Computed values

H-covered Si(001)-(2×1) with unrebonded SB step edges, apart from the reacting sites, reaction SiH3CH3(g) → SiH3* + CH3* (dissociative adsorption) at two neighbouring atoms of a step's edge (bare Si and bare Si), surface supercell of 4.73 nm² by r2SCAN+rVV10 => Si-Si distance at the transition state (a bond that the reaction forms) 3.11 Å, C-Si distance at the transition state (a bond that the reaction forms) 2.26 Å, Si-C distance at the transition state (a bond that the reaction breaks) 2.03 Å, lower bound on the transition state's imaginary frequency 298 cm-1